First-principles data

Calculations on K2ZnSnSe4 (#121) with r²SCAN yield a compression modulus of 25 GPa. Calculations on Rb3In2Sb3 (#63) with r²SCAN yield a theoretical bandgap energy of 0.22 eV. With r²SCAN, we obtain for NiRu3 (#225) a density of 11.33 g/cc, an energy relative to competing phases of 427 meV atom⁻¹, a cohesive energy of the solid of 5.45 eV per atom and a DOS at the Fermi level of 0.97 per eV per atom. With r2SCAN+rVV10, we obtain for hexagonal HgO a density of 11.21 g/cc, an energy relative to competing phases of -410 meV atom⁻¹ and a cohesive energy of the solid of 2.24 eV per atom. Experiment gives it a density of 11000 kg/m³ (trigonal, P3(1,2)21). Experiment gives HgO (rhombic, Pnma) a cohesive energy of 2.0619 eV per atom (0 K). With r²SCAN, we obtain for W31Zn (#225) a mean atomic volume of 15.8 Å3/atom. With r²SCAN, we obtain for ZnPt3O6 (#65) a theoretical bandgap energy of 0.55 eV. With HSE, we obtain for Y8Sc18GaN27 (P3m1) a density of 4.95 g/cc and an energy relative to competing phases of 81 meV atom⁻¹. With r2SCAN+U, we obtain for CaCo3V4O12 (#1) a compression modulus of 212 GPa. Calculations on a (131)-oriented surface of Mg2Pt3In (#65) with r²SCAN yield a work function φ of 4.53 eV. With r²SCAN, we obtain for Ta2Cu (#129) a G-modulus of 67 GPa and a modulus of elasticity in tension of 180 GPa. Calculations on MgCd3S4 (P-43m) with r2SCAN+rVV10 yield a density of 4.17 g/cc, an energy relative to competing phases of 17 meV atom⁻¹ and a cohesive energy of the solid of 3.26 eV per atom. Calculations on AgAu31S16 (#166) with B3LYP yield a theoretical E_g (with SOC) of 2.90 eV, a density of 8.83 g/cc and an energy relative to competing phases of 0 meV atom⁻¹. With r²SCAN, we obtain for ScAl3 (P63/mmc) a compression modulus of 89 GPa. As measured, ScAl3 (L1_2, Pm-3m) has a bulk modulus of 99 GPa (298 K). Calculations on CaGaO(BO3) (Ccc2) with r²SCAN yield a formation energy from the elements of -2.70 eV per atom. Calculations on Zr3SiO8 (I-42m) with a search for surface states (r2SCAN) (remark: may differ on a face or cut of like energy) yield a theoretical extent of unoccupied surface states into the band gap of 0.10 eV, a theoretical intrusion of filled surface bands into the bulk gap of 0.25 eV and a theoretical portion of the bandgap spanned by surface states of 0.35 eV. With r2SCANh, we obtain for Mg4Hg3ZnSi8P16 (#82) a theoretical bandgap energy of 2.16 eV.